First-principles data

ordered Sn0.5Ge0.5Se, two-dimensional (2D) nanosheet
functional: DFT-PBEsol
alloy formation energy referenced to the corresponding GeSe and SnSe sheets: 10.77 meV per atom